Calculated properties

Compound, Space group, System, Theory, Remark, Result
Cu(111)-supported Ta2 cluster, -, "lowest-energy isomer identified, without surface reaction", RPBE, the same calculation in r2SCAN+rVV10 missed its lab check, "Eb = [n E_adatom/slab − E_cluster/slab − (n − 1) E_slab]/n 1.22 eV; dissociation energy for loss of one atom as an isolated adatom 2.43 eV; E_f/atom, referenced to the bulk metal 2.93 eV; per-atom atomisation energy of the adsorbed cluster into gas-phase atoms, leaving the clean slab 4.55 eV"
amorphous SiN:H containing 20 at.% hydrogen (modeled as Si44N62H26), -, "reaction Si-H + NH3 → Si-NH2 + H2 of one molecule with one Si-H bond, at one 1.48 Å bond picked for a low transition state, with the attacked Si bonded to H at 1.48, N at 1.72, N at 1.73 and N at 1.75 Å, and the leaving H to 1 Si, at the transition state", r²SCAN+rVV10, the glass is a bond-switching model; the highest of 2 saddles, distance between the attacked Si and the leaving H 1.96 angstrom; interatomic distance from the attacked Si center to the N of the reacting molecule 1.88 angstrom; separation between the incoming molecule's N and the transferred H 1.02 angstrom; separation between the leaving and transferred hydrogen atoms 2.05 angstrom
gas-phase dissociative ionization e⁻ + Hf(NMe2)(OH) → Hf(NMe2) + OH⁺ + 2 e⁻, -, -, ωB97M-V//ωB97X-D3(BJ), not checked against measurements, minimum energy thermochemically required for the reaction at 0 K 18.59 eV
Cu2O(100) with 5.6 bridging OH/nm² (model of native copper oxide), -, "reaction [C5H7O2]* + Ru(EtCp)2 → EtCp* + [C5H7O2]Ru(EtCp)* (Ru(EtCp)2 = bis(ethylcyclopentadienyl)ruthenium) at a full inhibitor layer of acetylacetone (enol) (bound by Hacac + OH* → C5H7O2* + H2O; 2.8 per nm²), 1.43 nm² periodic slab, gas held at 10 Pa", transition-state theory on optB88-vdW//r²SCAN+rVV10, "not checked against measurements; from a constrained structure, not a true saddle; the constraint may raise the top; the product can fall back, so it assumes a further step that takes 1 s; with estimated vibrations", "log10 of the site-normalized net reaction rate in s⁻¹ at 150 °C, with competing channels neglected -32.1; log10 of the site-normalized net reaction rate in s⁻¹ at 250 °C, with competing channels neglected -28.5; log10 of the site-normalized net reaction rate in s⁻¹ at 350 °C, with competing channels neglected -26.1"
H_i in a-In-Ga-Zn-O (In:Ga:Zn = 1:2:1), -, "171-atom supercell, sample 7", DD-PBE0 + transition-state theory with r²SCAN prefactors, "a learned potential made the glass; the activation energy is too high, to judge by measurements", log₁₀(D / cm² s⁻¹) in charge state +1 at 100 °C -16.7; log₁₀(D / cm² s⁻¹) in charge state +1 at 200 °C -13.5; log₁₀(D / cm² s⁻¹) in charge state +1 at 300 °C -11.4; log₁₀(D / cm² s⁻¹) in charge state +1 at 400 °C -10.0
hydrolytic cleavage of the silicon–nitrogen bond of the SiCN model compound Si(CH3)(NH2)2-NHSiH3 facilitated by aqueous H3PO4, -, "microsolvated by 3 extra waters, 1 mol/L etchant, associative route", LC-ωPBE-D3(BJ)/SMD//B3LYP-D4, this method missed its lab check, "Gibbs free energy change for forming the third intermediate (adduct) from the isolated reactants at 25 °C -34.7 kJ mol⁻¹; fourth transition-state free energy with respect to infinitely separated reactants (silicon–nitrogen bond cleavage, 25 °C) -16.9 kJ mol⁻¹; Gibbs free energy of the product complex relative to the separated reactants at 25 °C -85.5 kJ mol⁻¹"
"SiCl2F2(a) → SiClF2(a) + Cl(a) on the Si-terminated (111) face of TiSi2, Strukturbericht C54", -, -, harmonic transition-state theory on r²SCAN+rVV10//rev-vdW-DF2, the same calculation in rev-vdW-DF2 missed its lab check on barriers, log10 kf(200 °C) in s⁻¹ 4.7; log10 kf(300 °C) in s⁻¹ 6.0; log10 kf(400 °C) in s⁻¹ 6.9; log10 of the reverse reaction rate per site in s⁻¹ at unit coverages and 300 °C 2.0; log10 of the probability of reaction per surface impingement from the gas at 300 °C -7.6
gaseous Nb(O)H⁻, -, "quartet, anion of: hydridooxoniobium", ωB97X-D3(BJ), a ground state's spin is unsure, harmonic frequency 1 of 3 (lowest to highest) 449 cm^-1; harmonic frequency 2 of 3 (lowest to highest) 951 cm^-1; harmonic frequency 3 of 3 (lowest to highest) 1418 cm^-1
"dissociative electron ionisation of an isolated AlH3(OH2) molecule into AlH2(OH2)⁺, atomic hydrogen and 2 outgoing electrons", -, -, r²SCAN-D4//ωB97X-D3(BJ), not checked against measurements, minimum energy thermochemically required for the reaction at 0 K 9.30 eV
gaseous AlCl2(NEtMe), -, name: dichloro(ethylmethylamido)aluminium, ωB97M-V//ωB97X-D3(BJ), -, contribution of nitrogen 2p atomic orbitals to the molecular orbital that loses an electron on vertical ionization 69 %; contribution of hydrogen 1s atomic orbitals to the molecular orbital that loses an electron on vertical ionization 13 %; contribution of carbon 2p atomic orbitals to the molecular orbital that loses an electron on vertical ionization 8 %; contribution of aluminum 3p atomic orbitals to the molecular orbital that loses an electron on vertical ionization 4 %; rms radius of the orbital vacated by ionization without geometry relaxation 1.6 angstrom
HF/Si(100) at a coverage of 1.7 HF per nm² (starting from the clean p(2×2) buckled-dimer surface), -, "recoil ejection of F from the surface, outward normal impulse on an outermost fluorine atom bound to 1 surface silicon atom, 1.18 nm² simulation cell at 0 K", r²SCAN, this method missed its lab check on differences between elements' cohesive energies, ΔE for removal of neutral F to infinity (all atoms frozen) 5.80 eV
gaseous InMe2(SMe), -, name: (methanethiolato)dimethylindium, PBE0-D3(BJ)//ωB97X-D3(BJ), not checked against measurements, first vertical ionization energy 8.45 eV; IE_ad 7.91 eV; electron affinity (adiabatic) 0.55 eV; vertical photodetachment energy of the anion 1.36 eV
bare TiN(100) slab, -, "reaction Ru(tmm)(CO)3 → Ru(tmm)(CO)2* + CO* (Ru(tmm)(CO)3 = tricarbonyl(trimethylenemethane)ruthenium) at a full inhibitor layer of pivalic acid (bound by tBuCOOH → C5H9O2* + ½ H2; 3.9 per nm²), 1.78 nm² periodic slab, gas held at 10 Pa", transition-state theory on optB88-vdW//r²SCAN+rVV10, "not checked against measurements; from a constrained structure, not a true saddle; its electronic state is in doubt; the final products' energy is unknown; the reference layer relaxed to a lower form; with estimated vibrations", "log10 of the site-normalized net reaction rate in s⁻¹ at 150 °C, with competing channels neglected -66.9; log10 of the site-normalized net reaction rate in s⁻¹ at 250 °C, with competing channels neglected -54.6; log10 of the site-normalized net reaction rate in s⁻¹ at 350 °C, with competing channels neglected -46.2"
"OH_ads → H_ads + O_ads on tetragonal-phase WSi2(112), Si-terminated", -, -, RPBE//rev-vdW-DF2, not checked against measurements; the surface itself rearranges, reaction energy with each species adsorbed separately 0.07 eV
interstitial O in amorphous Ga-Zn oxide (Ga:Zn = 1:1), -, "at a site where it rests at charge 0 as a peroxide ion, with O bonded to Zn at 2.02 Å, Ga at 2.04 Å, Zn at 2.25 Å, and O bonded to Zn at 1.99 Å, Zn at 2.02 Å, Fermi level at the conduction band minimum, against ½O2", HISS, "a learned potential made the glass; not checked against measurements, and a related check on crystals missed; one site in one model", defect formation energy E^f[X^q] for q = 0 0.91 eV; defect formation energy E^f[X^q] for q = -2 -2.86 eV
CHCHCHCHC on Al-terminated θ-CuAl2(001), -, -, r²SCAN+rVV10//rev-vdW-DF2, the same calculation in rev-vdW-DF2 missed its lab check, formation energy referenced to gas-phase CH4 and H2 6.42 eV
gas-phase reaction Mo(NtBu)2Cl2 → Mo(NtBu)2Cl + Cl, -, -, a collision-limit estimate on ωB97M(2)//PBE0-D3(BJ), not checked against measurements, log₁₀ of the upper-bound high-pressure-limit rate coefficient in s⁻¹ at 200 °C -28.0; log₁₀ of the upper-bound high-pressure-limit rate coefficient in s⁻¹ at 300 °C -20.1; log₁₀ of the upper-bound high-pressure-limit rate coefficient in s⁻¹ at 400 °C -14.4
removal of OH from gaseous RuO2(OH)2 to leave RuO2(OH), -, -, PBE0-D3(BJ)//ωB97X-D3(BJ), not checked against measurements, ΔE_diss(0 K) 2.77 eV
CH3-terminated amorphous SiO2 (4.1 Si-CH3 nm⁻²), -, "surface Si atom (bonded to 2 O and C, and to O of the adsorbate; 1.8 Å below the adsorbate-free surface's top heavy atom) beside reacted benzaldehyde (turned into C8H9O (with CH3 from the slab, on Si)), areal coverage of 0.69 per square nanometer", HSE06 ΔSCF on r²SCAN+rVV10 geometries, "its lab check passed, but had no case like this; one small patch, and a learned potential made the glass; other products may be lower", silicon 2p3/2 ionisation energy referred to the adsorbate-free surface's vacuum level after calibration against a single measured line 107.03 eV; Si 2p3/2 CLS relative to the substrate component -1.08 eV
pair of neutral Na and Mn atoms in vacuum, -, "energies in the center-of-mass system, classical scattering by the repulsive branch of the lowest state identified", scalar-relativistic PBE0, not checked against measurements, momentum-transfer cross section at 100 eV 2.81 Å²; momentum-transfer cross section at 300 eV 1.51 Å²; momentum-transfer cross section at 1000 eV 0.697 Å²; momentum-transfer cross section at 3000 eV 0.319 Å²
amorphous InGaZnO4 (cooled at 270 K/ps), -, defect-free, LAK on r²SCAN geometries, "such values missed their lab check, which had only other elements; a learned potential made the glass", "site-averaged absolute QCC (C_Q) of In-115, mean across 8 quenched structures 209 MHz; site-averaged absolute QCC (C_Q) of In-115, minimum among 8 quenched structures 195 MHz; mean absolute ¹¹⁵In quadrupolar coupling constant C_Q (maximum of 8 quenched samples) 224 MHz; scatter (1σ) of the mean size of the quadrupole coupling C_Q of ¹¹⁵In (over 8 quenched samples) 12 MHz"
"the aqueous conversion of [MoO3(C2H3O2)(C2H4O2)]⁻ (distorted octahedral, singlet, ligand bound by 3 carboxyl O, protonated at carboxyl O) to [MoO2(C2H3O2)2(OH)]⁻ (octahedral, singlet, ligand bound by 3 carboxyl O)", -, "balanced by liquid water; ligand, in any protonation state: acetate", LC-ωPBE-D3(BJ)/SMD//B3LYP-D4 with no outer waters, not checked against measurements, standard Gibbs free energy change at 25 °C -3.3 kJ mol⁻¹
"monolayer 2H-MoTe2:V (free-standing), V on the Mo site with an adjacent vacancy of Te", -, -, rev-vdW-DF2, not checked against measurements, "formation energy when neutral (from bcc V, bcc Mo and solid Te) 2.81 eV"
gas-phase electron-impact dissociative ionization TaH2Cl3 + e⁻ → H⁺ + TaHCl3 + 2e⁻, -, -, CCSD(T)//ωB97X-D3(BJ), not checked against measurements, minimum energy thermochemically required for the reaction at 0 K 16.18 eV
"single Pt adatom on a free monolayer of MoS2, with one top S in 16 missing", -, before reaction with the surface, GGA-PBEsol, the same calculation in r2SCAN+rVV10 missed its lab check; the program warned about an electronic state, energy released on adsorbing a free atom from vacuum (positive if exothermic) 6.13 eV
gas-phase dissociation Al(iPr)Cl → Al(iPr) + Cl, -, -, ωB97M-V//ωB97X-D3(BJ), not checked against measurements, ΔE_diss(0 K) 3.60 eV
MoSi2, I4/mmm, "C11b structure, in tension along [001], other stresses relaxed", r²SCAN, -, E (small strain) 507 GPa
association complex formed by MoO2F2 and AlH(CH3)2 in the gas phase before they exchange ligands to yield MoH(O)2F and Al(CH3)2F, -, 2S+1 = 1, ωB97X-D3(BJ), -, Mo–F distance (bond broken in the reaction) 1.86 angstrom; Mayer bond order of the Mo–F bond broken in the reaction 0.84; Al–H distance (bond broken in the reaction) 1.84 angstrom; Mayer bond order of the Al–H bond broken in the reaction 0.28; Mo-H bond distance (bond that forms during the reaction) 1.81 angstrom; Mayer bond order of the new Mo–H bond made by the reaction 0.66
ZrCl3(NSi2H6)⁺ → Cl⁺ + ZrCl2(NSi2H6) in the gas phase, -, -, ωB97M-V//ωB97X-D3(BJ), not checked against measurements, 0 K dissociation energy 8.45 eV
formation of the GaFBr⁺/F⁻ ion pair in electron collisions with free GaF2Br molecules, -, -, PBE0-D3(BJ)//ωB97X-D3(BJ), not checked against measurements, minimum energy thermochemically required for the reaction at 0 K 10.19 eV
a-WO3 with 4.1 OH/nm² (W native oxide model), -, "reaction O-H* + Ru(tmm)(CO)3 → O-Ru(CO)3(tmm·H)* (Ru(tmm)(CO)3 = tricarbonyl(trimethylenemethane)ruthenium) at a full inhibitor layer of acetic acid (bound by AcOH + OH* → C2H3O2* + H2O; 3.4 per nm²), less one molecule per cell,, supercell area of 1.46 nm²", HSE06-D3(BJ)//r²SCAN+rVV10, "not checked against measurements; from a constrained structure, not a true saddle; one patch of a glass that a learned potential made", "transition-state energy relative to the separated reactants 0.22 eV; surface reaction barrier starting from the adsorbed state 1.12 eV; inhibitor-induced shift in transition-state energy (inhibited minus uninhibited surface, each at its best site) 0.04 eV"
excess Ru atom in non-crystalline Ta2O5, -, "charge state +4, EF at midgap, averaged over the lowest-energy site of each cell", HSE06 on r²SCAN geometries, not checked against measurements; a learned potential made the glass, solution energy relative to an isolated Ru atom -4.74 eV